DFT results

When AlVO4 (space group P2/c) is calculated with GGA-PBEsol, the theoretical energy band gap is 1.53 eV.